According to r²SCAN, an In atom (bonded to 6 O; 3.87 Å from the defect) at interstitial H (charge -1; as H on metal; nearest metals Zn at 1.6 Å, In at 2.1 Å, Zn at 2.8 Å, In at 3.0 Å and Ga at 3.3 Å) in amorphous InGaZnO4 (remark: such values missed their lab check, which had only other elements; a learned potential made the glass; usually not the lowest form at this charge) has a ¹¹⁵In NQCC (C_Q) of 290 MHz and an asymmetry parameter of the nuclear quadrupole interaction of 0.55.